DFT results

r2SCAN run on Nd2NCl3 (space group Pbcn), (010) surface, ending in 0.5 Cl (out of NCl) over Nd, Cl, NCl0.5 (out of NCl) and Cl finished: surface formation energy = 0.43 J m⁻²
r2SCAN run on WAs2 (space group C2/m), (10-1)-oriented surface, outermost layer As, subsurface As and W finished: surface formation energy = 0.88 J m⁻²
HSE06 run on SnI2 (space group C2/m), (100)-oriented surface, outermost layer I, subsurface Sn, from the bulk band edges finished: EA = 4.00 eV
r²SCAN+rVV10 run on C4H5CuN2S3 (space group P21/c) finished: energy of exfoliation = 18.4 meV Å⁻², energy cost per atom of exfoliating a layer = 23 meV per atom, monolayer ionization potential = 3.83 eV, monolayer electron affinity = 1.87 eV, monolayer thickness t (top to bottom atomic plane) = 10.35 Å
r²SCAN+rVV10 run on Pt(Se1−xSx)2 (x = 0.8855) (space group P-3m1), random solid solution finished: mean Pt–Se NN distance = 2.49 Å, mean Pt–S NN distance = 2.39 Å
r2SCAN run on Gd2Ti4O11 (space group C2/c), (100)-oriented surface, outermost layer O, subsurface Gd, from the bulk band edges finished: EA = 3.40 eV
HSE06 run on C-type Y2O3, V_O–Ge_Y complex finished: binding energy Eb for Ge_Y (q = +1) + V_O (q = +2) → (Ge_Y–V_O) (q = +3) (energy cost of separating the pair) = 0.62 eV, binding energy Eb for Ge_Y (q = +1) + V_O (q = 0) → (Ge_Y–V_O) (q = +1) (energy cost of separating the pair) = 2.41 eV, binding energy Eb for Ge_Y (q = -1) + V_O (q = 0) → (Ge_Y–V_O) (q = -1) (energy cost of separating the pair) = 1.09 eV
r2SCAN run on ordered BeSn0.5Ge0.5P2 (space group I-4), (001)-oriented surface, outermost layer half a plane of P, subsurface BeGe, from the bulk band edges finished: EA = 4.49 eV
HSE06 run on InSbS4 (space group Imma), (010)-oriented surface, outermost layer half a plane of SbS2, subsurface S, from the bulk band edges finished: ionisation energy = 7.14 eV
r²SCAN+rVV10 run on GexPt1−xTe (x = 0.633) (space group Fm-3m), random solid solution finished: mixing enthalpy ΔH_mix = 34.5 meV per atom, symmetric Margules parameter W = 0.297 eV per shared site, D_calc = 8.61 g/cc, departure of the cell volume from Vegard's law (positive if larger) = -4.7 %
r²SCAN+rVV10 with HSE06 band edges run on HgInAsSe (space group R3m), O_As, in the growth that favours it most finished: charge-state +1 formation energy (EF at the VB maximum) = 1.07 eV, charge-state 0 formation energy (EF at the VB maximum) = 1.27 eV
r²SCAN+rVV10 run on TiP2S6 (space group R3) finished: monolayer thickness t (top to bottom atomic plane) = 3.21 Å, monolayer strain on release from the crystal = 0.3 %, center-to-center distance between adjacent layers in the bulk = 6.36 Å, closest interlayer contact distance = 3.68 Å
r2SCAN run on Sc2O2Te (space group I4/mmm), (103)-oriented surface, outermost layer O, subsurface Sc2Te, from the bulk band edges finished: EA = 3.92 eV
HSE06 run on tetragonal PbTiO3, H_i finished: emission linewidth at 300 K for hole capture by the 0 charge state = 0.65 eV
r2SCAN run on HfTi3Se (space group Pnma), neutral V_Se, Se-rich finished: formation energy of the unrelaxed defect = 4.51 eV, change in net magnetic moment = 3 Bohr magnetons
HSE06 run on Ag2SnSe3 (space group Imm2), Sr_Ag finished: (+1/0) donor level above the valence band = 0.05 eV, (+1/0) donor level below the conduction band = 0.06 eV
r²SCAN+rVV10 with HSE06 band edges run on C4H5AgN2 (space group P21/c), V_H, site 4e at 0.16 0.48 0.11 finished: zero-phonon energy for hole capture at a centre of charge -1 = 3.27 eV, Franck–Condon shift for hole capture at charge -1 = 0.33 eV, mean phonon energy Eph for capture of a hole by the -1 charge state = 91 meV, classical NMP hole-capture barrier (initial charge state -1) = 6.59 eV, free-to-bound emission peak (radiative hole capture, initial q = -1) = 2.94 eV, emission linewidth at 300 K for hole capture by the -1 charge state = 0.42 eV
r2SCAN run on Cu2ZnSiTe2Se2 (space group C2), (100)-oriented surface, outermost layer half a plane of Cu, subsurface Te, from the bulk band edges finished: EA = 3.83 eV
r2SCAN run on delafossite CuScO2 (space group R-3m), (01-15)-oriented surface, outermost layer half a plane of ScO2, subsurface Cu finished: energy of filled surface states above the top of the valence band = 0.47 eV, depth of empty surface states below the conduction band minimum = 0.96 eV, tensile surface stress τ averaged over in-plane directions = 0.9 N/m
HSE06 run on MgSe2O5 (space group Pbcn), C on O's site, site 4c at 0 0.43 0.25 (remark: further charges may be stable) finished: (+2/+1) double donor level above the valence band = 1.19 eV, (+2/+1) double donor level below the conduction band = 3.21 eV, (+1/0) donor level above the valence band = 2.24 eV, (+1/0) donor level below the conduction band = 2.16 eV, (0/-2) transition level above the valence band = 2.62 eV, (0/-2) transition level below the conduction band = 1.77 eV
r²SCAN with HSE06 band edges run on Ca3BN3 (space group P4/mmm), H_i (remark: further charges may be stable) finished: (+1/-1) transition level above the valence band = 1.18 eV, (+1/-1) transition level below the conduction band = 0.15 eV
r2SCAN run on CaGa4 (space group I4/mmm), (101) surface, ending in half a plane of Ca over Ga finished: Ca surface-atom displacement along the outward normal, referenced to the slab center = -0.50 Å
r2SCAN run on FeCoB (space group Fmmm), (111)-oriented surface, outermost layer Co, subsurface B finished: work function = 4.38 eV
r²SCAN on a learned potential's paths run on wurtzite ZnSe, Zn_i diffusion, ion charge: 2, path: the easiest that leads in all three directions finished: migration barrier Em for 3D percolation = 0.17 eV
r²SCAN with HSE06 band edges run on CaMg(AsO4)F (space group C2/c), V_O, site 8f at 0.18 0.44 0.92, in the growth that favours it most (remark: further charges may be stable) finished: formation energy with the Fermi level at midgap = 0.67 eV
r²SCAN with HSE06 band edges run on ordered AgAlSe1.5S0.5 (space group C2), Co_Al (remark: further charges may be stable) finished: (0/-1) acceptor level above the valence band = 0.98 eV, (0/-1) acceptor level below the conduction band = 1.52 eV
r²SCAN+rVV10 with HSE06 band edges run on ordered CdGeAs1.5P0.5 (space group C2), H_i, in the growth that favours it most finished: charge-state +1 formation energy (EF at the VB maximum) = 0.88 eV, charge-state 0 formation energy (EF at the VB maximum) = 1.69 eV, charge-state -1 formation energy (EF at the VB maximum) = 2.65 eV
HSE06 run on ordered Mg0.5Zn0.5Se (space group Pna21), V_Zn (remark: further charges may be stable) finished: (+2/0) transition level above the valence band = 0.64 eV, (+2/0) transition level below the conduction band = 2.48 eV, (0/-2) transition level above the valence band = 1.15 eV, (0/-2) transition level below the conduction band = 1.97 eV
HSE06 run on InGaZnO4 (space group P2/m), W on In's site next to a vacancy of In, an ordered alloy (remark: shallow levels aren't counted) finished: highest stable charge state = 2 e, lowest stable q = -1 e
r2SCAN run on YCuAl (space group P-62m), (0001)-oriented surface, outermost layer Cu2Al3, subsurface Y3Cu finished: work function = 4.39 eV
r2SCAN run on Sr6Fe(CN2)2N3 (space group P21212), (010)-oriented surface, outermost layer half a plane of N, subsurface C, N, Sr, Sr, SrN, FeN, SrN, Sr, Sr, N, C, 2 N and C finished: local magnetic moment of the topmost Fe atoms = 2.43 Bohr magnetons
r²SCAN+rVV10 run on Ca7LaN3 (space group P3m1) finished: net magnetisation M of the isolated layer = 2.44 μB per formula unit, monolayer thickness t (top to bottom atomic plane) = 2.78 Å, monolayer strain on release from the crystal = 0.4 %, center-to-center distance between adjacent layers in the bulk = 6.35 Å, closest interlayer contact distance = 4.14 Å